| Compound | Symmetry | Functional | Remark | Result |
|---|---|---|---|---|
| defect chalcopyrite CdGa2Te4 | I-4 | r2SCAN and r2SCAN+rVV10 | signs depend on the cell's orientation | electro-optic coefficient r<sub>41</sub> -5.63 pm/V; electro-optic coefficient r<sub>63</sub> -4.87 pm/V; electro-optic coefficient r<sub>51</sub> 1.33 pm/V; electro-optic coefficient r<sub>13</sub> 1.30 pm/V |
| Sr7H12Cl2 | P-6 | DFT (r2SCAN) | signs depend on the cell's orientation | electro-optic coefficient r<sub>11</sub> -0.22 pm/V; electro-optic coefficient r<sub>22</sub> -0.04 pm/V |
| CaP | P-62m | DFT (r2SCAN) | signs depend on the cell's orientation | electro-optic coefficient r<sub>11</sub> 0.35 pm/V |
| Ca<sub>4</sub>MgAl<sub>2</sub>Si<sub>3</sub>O<sub>14</sub> | #1 | DFT (r2SCAN) | signs depend on the cell's orientation | electro-optic coefficient r<sub>52</sub> -0.14 pm/V; electro-optic coefficient r<sub>51</sub> 0.10 pm/V; electro-optic coefficient r<sub>13</sub> 0.10 pm/V; electro-optic coefficient r<sub>32</sub> -0.09 pm/V; electro-optic coefficient r<sub>22</sub> 0.06 pm/V; electro-optic coefficient r<sub>61</sub> -0.04 pm/V |
| BaSrCu2Se2F2 | P4mm | DFT (r2SCAN) | signs depend on the cell's orientation | electro-optic coefficient r<sub>13</sub> 1.75 pm/V; electro-optic coefficient r<sub>33</sub> -1.10 pm/V; electro-optic coefficient r<sub>51</sub> 0.33 pm/V |
| LiSrB<sub>3</sub>S<sub>6</sub> | #9 | DFT (r2SCAN) | signs depend on the cell's orientation | electro-optic coefficient r<sub>13</sub> -0.47 pm/V; electro-optic coefficient r<sub>33</sub> -0.45 pm/V; electro-optic coefficient r<sub>23</sub> 0.43 pm/V; electro-optic coefficient r<sub>53</sub> 0.15 pm/V |
| CaCu<sub>2</sub>SnS<sub>4</sub> | #121 | DFT (r2SCAN) | signs depend on the cell's orientation | electro-optic coefficient r<sub>41</sub> 4.89 pm/V; electro-optic coefficient r<sub>63</sub> 1.88 pm/V |
| K<sub>2</sub>SrP<sub>4</sub>O<sub>12</sub> | #82 | DFT (r2SCAN) | signs depend on the cell's orientation | electro-optic coefficient r<sub>41</sub> 0.85 pm/V; electro-optic coefficient r<sub>63</sub> 0.61 pm/V; electro-optic coefficient r<sub>51</sub> -0.22 pm/V; electro-optic coefficient r<sub>13</sub> 0.11 pm/V |
| MgGeF<sub>4</sub> | #5 | r2SCAN and r2SCAN+rVV10 | signs depend on the cell's orientation | electro-optic coefficient r<sub>32</sub> -0.32 pm/V; electro-optic coefficient r<sub>63</sub> -0.15 pm/V |
| Sr<sub>2</sub>SiSe<sub>4</sub> | #40 | r2SCAN and r2SCAN+rVV10 | signs depend on the cell's orientation | electro-optic coefficient r<sub>23</sub> 1.97 pm/V; electro-optic coefficient r<sub>51</sub> -1.93 pm/V; electro-optic coefficient r<sub>42</sub> 1.92 pm/V; electro-optic coefficient r<sub>13</sub> -1.80 pm/V; electro-optic coefficient r<sub>33</sub> 1.42 pm/V |
| chalcopyrite GaAlAs<sub>2</sub> | - | DFT (r2SCAN) | signs depend on the cell's orientation | electro-optic coefficient r<sub>63</sub> -1.65 pm/V; electro-optic coefficient r<sub>41</sub> -1.64 pm/V |
| CdZn3Se4 | P-4m2 | r2SCAN and r2SCAN+rVV10 | signs depend on the cell's orientation | electro-optic coefficient r<sub>51</sub> 2.84 pm/V; electro-optic coefficient r<sub>13</sub> 2.58 pm/V |
| GaPSe<sub>3</sub>S | #1 | r2SCAN and r2SCAN+rVV10 | signs depend on the cell's orientation | electro-optic coefficient r<sub>62</sub> -0.57 pm/V; electro-optic coefficient r<sub>61</sub> 0.53 pm/V; electro-optic coefficient r<sub>43</sub> -0.44 pm/V; electro-optic coefficient r<sub>21</sub> -0.22 pm/V; electro-optic coefficient r<sub>33</sub> 0.19 pm/V; electro-optic coefficient r<sub>32</sub> -0.11 pm/V |
| BaSrCa<sub>2</sub>Sb<sub>2</sub>O | #107 | r2SCAN and r2SCAN+rVV10 | signs depend on the cell's orientation | electro-optic coefficient r<sub>13</sub> -2.92 pm/V; electro-optic coefficient r<sub>51</sub> -1.57 pm/V; electro-optic coefficient r<sub>33</sub> 1.47 pm/V |
| CdP<sub>2</sub> | #98 | DFT (r2SCAN) | signs depend on the cell's orientation | electro-optic coefficient r<sub>41</sub> 0.00 pm/V |
| CHKN<sub>2</sub> | #19 | r2SCAN and r2SCAN+rVV10 | signs depend on the cell's orientation | electro-optic coefficient r<sub>41</sub> 0.30 pm/V; electro-optic coefficient r<sub>63</sub> 0.30 pm/V; electro-optic coefficient r<sub>52</sub> 0.29 pm/V |
| Sr<sub>2</sub>BiIn<sub>3</sub>O<sub>8</sub> | #160 | DFT (r2SCAN) | signs depend on the cell's orientation | electro-optic coefficient r<sub>33</sub> -7.24 pm/V; electro-optic coefficient r<sub>13</sub> -1.81 pm/V; electro-optic coefficient r<sub>22</sub> -0.99 pm/V; electro-optic coefficient r<sub>51</sub> -0.95 pm/V |
| SrAg2GeSeS3 | P1 | DFT (r2SCAN) | signs depend on the cell's orientation | electro-optic coefficient r<sub>43</sub> 3.64 pm/V; electro-optic coefficient r<sub>11</sub> -2.58 pm/V; electro-optic coefficient r<sub>53</sub> 2.57 pm/V; electro-optic coefficient r<sub>22</sub> -2.00 pm/V; electro-optic coefficient r<sub>21</sub> 1.77 pm/V; electro-optic coefficient r<sub>62</sub> 1.65 pm/V |
| Ca<sub>4</sub>ZnO<sub>5</sub> | #79 | DFT (r2SCAN) | signs depend on the cell's orientation | electro-optic coefficient r<sub>33</sub> -3.09 pm/V; electro-optic coefficient r<sub>51</sub> 0.23 pm/V; electro-optic coefficient r<sub>41</sub> 0.03 pm/V; electro-optic coefficient r<sub>13</sub> 0.02 pm/V |
| Sc2Zr8O19 | P-4m2 | DFT (r2SCAN) | signs depend on the cell's orientation | electro-optic coefficient r<sub>51</sub> -0.72 pm/V; electro-optic coefficient r<sub>13</sub> -0.17 pm/V |
| CaMg<sub>2</sub>WO<sub>6</sub> | #146 | DFT (r2SCAN) | signs depend on the cell's orientation | electro-optic coefficient r<sub>33</sub> -7.25 pm/V; electro-optic coefficient r<sub>22</sub> 2.47 pm/V; electro-optic coefficient r<sub>13</sub> -1.06 pm/V; electro-optic coefficient r<sub>51</sub> -0.81 pm/V; electro-optic coefficient r<sub>11</sub> -0.60 pm/V; electro-optic coefficient r<sub>41</sub> -0.20 pm/V |
| SrAg2SnSe2S2 | C2 | r2SCAN and r2SCAN+rVV10 | signs depend on the cell's orientation | electro-optic coefficient r<sub>43</sub> 3.66 pm/V; electro-optic coefficient r<sub>32</sub> 3.35 pm/V; electro-optic coefficient r<sub>12</sub> -2.67 pm/V; electro-optic coefficient r<sub>61</sub> -2.15 pm/V; electro-optic coefficient r<sub>22</sub> 0.90 pm/V; electro-optic coefficient r<sub>41</sub> -0.38 pm/V |
| ZnGa<sub>2</sub>TeS<sub>3</sub> | #1 | DFT (r2SCAN) | signs depend on the cell's orientation | electro-optic coefficient r<sub>42</sub> 0.29 pm/V; electro-optic coefficient r<sub>32</sub> -0.27 pm/V; electro-optic coefficient r<sub>13</sub> -0.26 pm/V; electro-optic coefficient r<sub>21</sub> 0.16 pm/V; electro-optic coefficient r<sub>43</sub> -0.15 pm/V; electro-optic coefficient r<sub>33</sub> 0.14 pm/V |
| La<sub>2</sub>Hf<sub>2</sub>O<sub>7</sub> | #36 | DFT (r2SCAN) | signs depend on the cell's orientation | electro-optic coefficient r<sub>13</sub> 3.20 pm/V; electro-optic coefficient r<sub>23</sub> 2.71 pm/V; electro-optic coefficient r<sub>33</sub> 0.50 pm/V; electro-optic coefficient r<sub>42</sub> 0.49 pm/V; electro-optic coefficient r<sub>51</sub> -0.02 pm/V |
| Cu2SiSe3 | Cmc21 | DFT (r2SCAN) | signs depend on the cell's orientation | electro-optic coefficient r<sub>33</sub> -2.91 pm/V; electro-optic coefficient r<sub>51</sub> 2.07 pm/V; electro-optic coefficient r<sub>13</sub> 1.65 pm/V; electro-optic coefficient r<sub>42</sub> 1.59 pm/V; electro-optic coefficient r<sub>23</sub> 1.07 pm/V |
| RbGeB<sub>3</sub>O<sub>7</sub> | #33 | DFT (r2SCAN) | signs depend on the cell's orientation | electro-optic coefficient r<sub>33</sub> 1.49 pm/V; electro-optic coefficient r<sub>23</sub> -1.08 pm/V; electro-optic coefficient r<sub>51</sub> -0.81 pm/V; electro-optic coefficient r<sub>42</sub> -0.67 pm/V; electro-optic coefficient r<sub>13</sub> -0.58 pm/V |
| Ag<sub>2</sub>CuAsO<sub>4</sub> | #1 | DFT (r2SCAN) | signs depend on the cell's orientation | electro-optic coefficient r<sub>11</sub> 18.3 pm/V; electro-optic coefficient r<sub>53</sub> 12.0 pm/V; electro-optic coefficient r<sub>62</sub> 8.72 pm/V; electro-optic coefficient r<sub>31</sub> 8.22 pm/V; electro-optic coefficient r<sub>22</sub> -6.73 pm/V; electro-optic coefficient r<sub>42</sub> -5.26 pm/V |
| AgGaSeS | #24 | DFT (r2SCAN) | signs depend on the cell's orientation | electro-optic coefficient r<sub>41</sub> 3.60 pm/V; electro-optic coefficient r<sub>63</sub> 3.18 pm/V; electro-optic coefficient r<sub>52</sub> 2.59 pm/V |
| CsLi(NH2)2 | P6222 | DFT (r2SCAN) | signs depend on the cell's orientation | electro-optic coefficient r<sub>41</sub> 0.94 pm/V |
| Mg<sub>2</sub>SnGeP<sub>4</sub> | #82 | DFT (r2SCAN) | signs depend on the cell's orientation | electro-optic coefficient r<sub>63</sub> -3.00 pm/V; electro-optic coefficient r<sub>41</sub> -2.90 pm/V; electro-optic coefficient r<sub>51</sub> 0.46 pm/V; electro-optic coefficient r<sub>13</sub> 0.42 pm/V |